Q: What does DFT (r2SCAN) give for Ni$_2$GaS$_3$ (Cm, no. 8) (Cm atomic arrangement)?
A: The theoretical density is 4.777 g/cm3, the mean nearest-neighbour distance is 2.178 Å, the lattice parameter a is 6.217 Å, the unit-cell edge length b is 10.72 Å, the c-axis lattice parameter is 6.155 Å and the conventional unit cell angle β is 106.3 degrees.

Task: estimate the hybrid DFT (HSE06) result for lanthanum arsenate (I4$_1$/amd, no. 141).
Answer: theoretical density 5.147 g/cm3, mean nearest-neighbour distance 1.821 Å, lattice parameter a 7.395 Å, c-axis lattice parameter 6.556 Å and average distance from the As site to its 4 nearest neighbors 1.694 Å

Task: estimate the DFT (r2SCAN) result for Sc4HfTaCo6 (I4/mmm).
Answer: theoretical density 8.001 g/cm3, mean nearest-neighbour distance 2.677 Å, lattice parameter a 4.425 Å, c-axis lattice parameter 18.93 Å and average distance from the Hf site to its 8 nearest neighbors 2.645 Å

Q: What does r²SCAN+D3(BJ) give for C22H12Se4 (P-1)?
A: The theoretical density is 2.265 g/cm3, the mean nearest-neighbour distance is 1.248 Å, the lattice parameter a is 6.011 Å, the unit-cell edge length b is 8.029 Å, the c-axis lattice parameter is 18.20 Å and the average distance from the Se site to its 2 nearest neighbors is 1.894 Å.

Task: estimate the DFT (r2SCAN) result for SrCaMgSi$_7$ (P$\bar{4}$m2, no. 115).
Answer: theoretical density 2.914 g/cm3, mean nearest-neighbour distance 2.658 Å, lattice parameter a 4.559 Å, c-axis lattice parameter 19.11 Å and mean distance between the Si site and its first-shell neighbors 2.535 Å

Task: estimate the r²SCAN+D3(BJ) result for selenium (C2/m, no. 12).
Answer: theoretical density 4.806 g/cm3, mean nearest-neighbour distance 2.349 Å, unit-cell edge length b 5.113 Å, conventional unit cell angle β 90.31 degrees and mean distance between the Se site and its first-shell neighbors 2.349 Å
In experiments on Se (phase not stated), the density is 4.79 g/cm³ (one of several solid forms).

Q: What does DFT (r2SCAN) give for AlTi$_2$C (Cmmm, no. 65)?
A: The theoretical density is 3.965 g/cm3, the mean nearest-neighbour distance is 2.070 Å, the lattice parameter a is 4.350 Å, the unit-cell edge length b is 8.848 Å, the c-axis lattice parameter is 2.932 Å and the average distance from the Al site to its 2 nearest neighbors is 2.175 Å.
As measured, AlTi2C (211 MAX phase, P63/mmc) has a density of 4.1 g/cm³.

Task: estimate the DFT (r2SCAN) result for Zr$_2$PdLi$_3$Al$_2$ (P3m1, no. 156).
Answer: theoretical density 4.473 g/cm3, mean nearest-neighbour distance 2.618 Å, lattice parameter a 4.396 Å, c-axis lattice parameter 8.067 Å and average distance from the Li site to its 11 nearest neighbors 2.787 Å

Q: What does DFT (r2SCAN) give for Au$_3$Hg$_4$ (I4/mmm, no. 139)?
A: The theoretical density is 15.69 g/cm3, the mean nearest-neighbour distance is 2.838 Å, the lattice parameter a is 3.838 Å, the c-axis lattice parameter is 20.03 Å and the average distance from the Hg site to its 12 nearest neighbors is 3.164 Å.

Q: What does DFT (r2SCAN) give for Cu$_2$Ge$_2$PBi$_3$ (C2, no. 5)?
A: The theoretical density is 7.398 g/cm3, the mean nearest-neighbour distance is 2.419 Å, the lattice parameter a is 12.26 Å, the unit-cell edge length b is 6.352 Å, the c-axis lattice parameter is 5.675 Å and the conventional unit cell angle β is 109.1 degrees.

Task: estimate the hybrid DFT (HSE06) result for Na$_2$SrCaMg$_2$Si$_2$N$_6$ (C2, no. 5).
Answer: theoretical density 3.413 g/cm3, mean nearest-neighbour distance 1.987 Å, lattice parameter a 5.663 Å, unit-cell edge length b 9.819 Å, c-axis lattice parameter 6.443 Å and conventional unit cell angle β 100.0 degrees

Task: estimate the DFT (PBEsol) result for MgTaCo$_6$ (P4/mmm, no. 123).
Answer: theoretical density 9.913 g/cm3, mean nearest-neighbour distance 2.532 Å, lattice parameter a 3.639 Å, c-axis lattice parameter 7.069 Å and average distance from the Co site to its 12 nearest neighbors 2.549 Å

Task: estimate the DFT (r2SCAN) result for HfMoNb (I4mm, no. 107).
Answer: theoretical density 11.11 g/cm3, mean nearest-neighbour distance 2.780 Å, lattice parameter a 3.290 Å, c-axis lattice parameter 10.14 Å and minimum pair distance r$_{min}$ around Mo sites 2.723 Å

Task: estimate the DFT (r2SCAN) result for GeSi$_8$C (R3m, no. 160).
Answer: theoretical density 2.787 g/cm3, mean nearest-neighbour distance 2.225 Å, lattice parameter a 3.728 Å, c-axis lattice parameter 45.93 Å and average distance from the Ge site to its 4 nearest neighbors 2.343 Å

Q: What does hybrid DFT (HSE06) give for NiMn$_2$NbO$_6$ (P1, no. 1)?
A: The theoretical density is 5.459 g/cm3, the mean nearest-neighbour distance is 1.940 Å, the lattice parameter a is 5.080 Å, the unit-cell edge length b is 5.152 Å, the c-axis lattice parameter is 5.503 Å and the average distance from the Ni site to its 6 nearest neighbors is 2.116 Å.

Q: What does DFT (r2SCAN) give for Hf2CoNiSi2Ge2 (P1) (P1 order with 50% unlike pairs)?
A: The theoretical density is 9.674 g/cm3, the mean nearest-neighbour distance is 2.443 Å, the lattice parameter a is 6.297 Å, the unit-cell edge length b is 6.497 Å and the c-axis lattice parameter is 6.580 Å.

Task: estimate the DFT (r2SCAN) result for PtPdHgIn (Pmmm) (at 16 GPa).
Answer: theoretical density 15.83 g/cm3, mean nearest-neighbour distance 2.789 Å, shortest bond length from Pt to its first coordination sphere 2.789 Å and volume strain ε$_V$ -8.215 %

Task: estimate the DFT (r2SCAN) result for Al4W5 (I4/mmm).
Answer: theoretical density 12.22 g/cm3, mean nearest-neighbour distance 2.677 Å, lattice parameter a 9.205 Å, c-axis lattice parameter 3.294 Å and average distance from the Al site to its 14 nearest neighbors 2.917 Å

Task: estimate the DFT (PBEsol) result for Ti2FeIr2CuGa2 (I222).
Answer: theoretical density 11.41 g/cm3, mean nearest-neighbour distance 2.546 Å, lattice parameter a 5.826 Å, unit-cell edge length b 5.877 Å and c-axis lattice parameter 12.57 Å

Task: estimate the DFT (r2SCAN) result for Sr$_3$Ca$_3$Zn$_2$ (P2/m, no. 10).
Answer: theoretical density 2.839 g/cm3, mean nearest-neighbour distance 3.375 Å, lattice parameter a 10.08 Å, unit-cell edge length b 5.450 Å, c-axis lattice parameter 10.94 Å and conventional unit cell angle β 90.03 degrees

Task: estimate the hybrid DFT (HSE06) result for AgZn$_2$GaS$_4$ (Aem2, no. 39).
Answer: theoretical density 4.349 g/cm3, mean nearest-neighbour distance 2.324 Å, lattice parameter a 7.748 Å, unit-cell edge length b 7.663 Å and c-axis lattice parameter 11.23 Å

Task: estimate the DFT (r2SCAN) result for ZnGaAlO$_4$ (I$\bar{4}$, no. 82).
Answer: theoretical density 4.311 g/cm3, mean nearest-neighbour distance 1.810 Å, lattice parameter a 4.481 Å, c-axis lattice parameter 8.674 Å and average distance from the O site to its 3 nearest neighbors 1.867 Å

Task: estimate the DFT (r2SCAN) result for SrScAgTe$_3$ (C2/m, no. 12).
Answer: theoretical density 5.699 g/cm3, mean nearest-neighbour distance 2.939 Å, lattice parameter a 19.20 Å, unit-cell edge length b 4.316 Å, c-axis lattice parameter 8.970 Å and conventional unit cell angle β 102.2 degrees

Task: estimate the DFT (r2SCAN) result for Mg4La4Al3CdIn4 (P-43m).
Answer: theoretical density 5.330 g/cm3, mean nearest-neighbour distance 3.194 Å, lattice parameter a 7.409 Å and average distance from the Al site to its 8 nearest neighbors 3.200 Å